Simulation summary

compound; space group; system; theory; remark; result
hexagonal Zr; P63/mmc; decohesion between adjacent (11-20) planes, interlayer spacing 1.62 Å at the cleavage plane; r2SCAN; r2SCAN probably overstates the clean faces' magnetism; "tensile stress across the cleavage plane when rigidly opened by 0.15 Å 7.48 GPa; tensile stress across the cleavage plane when rigidly opened by 0.3 Å 12.1 GPa; tensile stress across the cleavage plane when rigidly opened by 0.45 Å 14.7 GPa; tensile stress across the cleavage plane when rigidly opened by 0.6 Å 16.3 GPa; tensile stress across the cleavage plane when rigidly opened by 0.8 Å 17.4 GPa; tensile stress across the cleavage plane when rigidly opened by 1.05 Å 16.7 GPa"
reaction CH3N(CH)CH3* → N(CH3)2* + CH* on Al-terminated D0₂₃-ZrAl3(110); -; -; harmonic transition-state theory on optB88-vdW//rev-vdW-DF2; the same calculation in rev-vdW-DF2 missed its lab check on barriers; "log10(kf/s⁻¹) at 200 °C 7.0; log10(kf/s⁻¹) at 300 °C 8.2; log10(kf/s⁻¹) at 400 °C 9.0; log10 of the reverse rate constant in s⁻¹ at 300 °C, per site at unit coverages -5.5"